DFT results

r²SCAN predicts that an O atom (bonded to 3 Ga; 1.98 Å from the defect) at interstitial H (charge -1; as a hydroxyl; nearest metals Ga at 2.5 Å, Zn at 2.6 Å, Ga at 2.6 Å, In at 2.8 Å and Ga at 3.0 Å) in amorphous InGaZnO4 (cooled at 270 K/ps) (remark: such values missed their lab check; a learned potential made the glass; metals trap two of the electrons, and in HSE06 such forms are almost never as stable as charge +1; includes a lasting rearrangement of the glass) has a ¹⁷O quadrupole coupling C_Q (eQV_zz/h) of 4.63 MHz and an electric field gradient asymmetry parameter of 0.15.